First-principles data

With ωB97M-V//r2SCAN+rVV10, we obtain for the reaction O-H* + HfCp(OMe)3 → O-Hf(C5H5)(OMe)2* + MeOH (HfCp(OMe)3 = (cyclopentadienyl)trimethoxohafnium) at a full inhibitor layer of acetic acid (bound by AcOH + OH* → C2H3O2* + H2O; 3.4 per nm²), less one molecule per cell, on amorphous SiO₂ with 4.1 OH per 100 Å² of surface (1.45 nm² of surface per supercell) (remark: not checked against measurements; one patch of a glass that a learned potential made; the slab has a lower form) a transition-state energy referenced to the reactants at infinite separation of -0.64 eV, a barrier height measured from the adsorbed state of 0.65 eV, a ΔETS = ETS(with inhibitor) − ETS(without inhibitor), best site on each surface of 0.44 eV, a reaction energy to the adsorbed products, relative to the separated reactants of -1.40 eV and an overall reaction energy, separated reactants to separated products of -0.79 eV. With optB88-vdW//r2SCAN+rVV10, we obtain for the reaction Ru(EtCp)2 → C14H17Ru* + H* (by C-H scission; Ru(EtCp)2 = bis(ethylcyclopentadienyl)ruthenium) at a full inhibitor layer of pentanenitrile (bound by BuCN → C5H8N* + ½ H2; 2.5 per nm²), less one molecule per cell, on bare Ru(0001) (1.57 nm² cell) (remark: not checked against measurements) a transition-state energy referenced to the reactants at infinite separation of -0.12 eV, a barrier height measured from the adsorbed state of 0.94 eV, a ΔETS = ETS(with inhibitor) − ETS(without inhibitor), best site on each surface of 1.55 eV and a reaction energy to the adsorbed products, relative to the separated reactants of -0.89 eV. Calculations on the reaction [C2H5O]* + Ru(EtCp)2 → EtCp* + [C2H5O]Ru(EtCp) (Ru(EtCp)2 = bis(ethylcyclopentadienyl)ruthenium) at a full inhibitor layer of ethanol (bound by EtOH + OH* → C2H5O* + H2O; 5.9 per nm²) on amorphous HfO₂ with 6.7 OH per 100 Å² of surface (1.19 nm² of surface per supercell) with ωB97M-V//r2SCAN+rVV10 (remark: not checked against measurements; an inhibitor lifts off the surface, over an unknown barrier; from a constrained structure, not a true saddle; one patch of a glass that a learned potential made) yield a transition-state energy referenced to the reactants at infinite separation of 4.35 eV and a barrier height measured from the adsorbed state of 5.27 eV. Calculations on the reaction [C5H7O2]* + Hf(NO3)4 → NO3* + [C5H7O2]Hf(NO3)3 at a full inhibitor layer of acetylacetone (enol) (bound by Hacac + NH2* → C5H7O2* + NH3; 3.4 per nm²), less one molecule per cell, on amorphous Si₃N₄, surface groups: 4.3 NH₂/nm² + 4.3 NH/nm² (1.16 nm² of surface per supercell) with r2SCAN+rVV10 (remark: not checked against measurements; from a constrained structure, not a true saddle; its edge-sharing tetrahedra may be unusually reactive; one patch of a glass that a learned potential made; the slab has a lower form) yield a transition-state energy referenced to the reactants at infinite separation of 0.97 eV and a barrier height measured from the adsorbed state of 2.70 eV. Calculations on the reaction [C6H6N]* + MoO2Cl2 → Cl* + [C6H6N]MoO2Cl at a full inhibitor layer of aniline (bound by aniline + OH* → C6H6N* + H2O; 4.5 per nm²) on amorphous Al2O3 with 7.2 OH per nm² (1.11 nm² cell) with HSE06-D3(BJ)//r2SCAN+rVV10 (remark: not checked against measurements; from a constrained structure, not a true saddle; one patch of a glass that a learned potential made; the constraint may raise the top; the slab has a lower form) yield a transition-state energy referenced to the reactants at infinite separation of 1.01 eV and a barrier height measured from the adsorbed state of 1.39 eV. With optB88-vdW//r2SCAN+rVV10, we obtain for the reaction HfCp(NMe2)3 → C11H22HfN3* + H* (by C-H scission; HfCp(NMe2)3 = (cyclopentadienyl)tris(dimethylamido)hafnium) at a full inhibitor layer of 1-hexyne (bound by BuCCH → C6H9* + ½ H2; 5.4 per nm²), less one molecule per cell, on W (110), bare (1.48 nm² of surface per supercell) (remark: not checked against measurements; an unconfirmed saddle) a transition-state energy referenced to the reactants at infinite separation of 1.84 eV, a barrier height measured from the adsorbed state of 2.66 eV and a ΔETS = ETS(with inhibitor) − ETS(without inhibitor), best site on each surface of 4.36 eV. Calculations on the reaction Ru(EtCp)2 → C14H17Ru* + H* (by C-H scission; Ru(EtCp)2 = bis(ethylcyclopentadienyl)ruthenium) at a full inhibitor layer of 1-octanethiol (bound by OctSH → C8H17S* + ½ H2; 6.1 per nm²), less one molecule per cell, on Cu (111), bare (1.48 nm² of surface per supercell) with rev-vdW-DF2//r2SCAN+rVV10 (remark: not checked against measurements; a structure isn't fully relaxed; from a constrained structure, not a true saddle) yield a transition-state energy referenced to the reactants at infinite separation of 3.67 eV, a barrier height measured from the adsorbed state of 4.25 eV and a ΔETS = ETS(with inhibitor) − ETS(without inhibitor), best site on each surface of 3.33 eV. Calculations on the reaction MoO2Cl2 → MoOCl2* + O* at a full inhibitor layer of ethanol (bound by EtOH → C2H5O* + ½ H2; 5.9 per nm²) on Mo (110), bare (1.54 nm² of surface per supercell) with r2SCAN+rVV10 (remark: not checked against measurements; from a constrained structure, not a true saddle; the inhibitors move aside, over an unknown barrier; the top may be a constrained point on the way into the layer) yield a transition-state energy referenced to the reactants at infinite separation of -0.94 eV and a ΔETS = ETS(with inhibitor) − ETS(without inhibitor), best site on each surface of 4.22 eV. With r2SCAN+rVV10, we obtain for the reaction Ru(EtCp)2 → C14H17Ru* + H* (by C-H scission, and then H2O leaves to the gas; Ru(EtCp)2 = bis(ethylcyclopentadienyl)ruthenium) at a full inhibitor layer of ethanol (bound by EtOH + OH* → C2H5O* + H2O; 5.6 per nm²), less one molecule per cell, on Cu2O(100) with 5.6 bridging OH per nm² (a model of copper's native oxide) (1.43 nm² cell) (remark: not checked against measurements; from a constrained structure, not a true saddle; the highest top is that of the by-product's leaving) a transition-state energy referenced to the reactants at infinite separation of 1.14 eV, a barrier height measured from the adsorbed state of 1.90 eV and an energy of an earlier top, at which the bonds change (relative to the separated reactants) of 0.88 eV. With optB88-vdW//r2SCAN+rVV10, we obtain for the reaction Ru(tmm)(CO)3 → C7H5O3Ru* + H* (by C-H scission; Ru(tmm)(CO)3 = tricarbonyl(trimethylenemethane)ruthenium) on Co (0001), bare (0.84 nm² of surface per supercell) (remark: r2SCAN+rVV10 missed its lab check on barriers) a transition-state energy referenced to the reactants at infinite separation of -1.97 eV.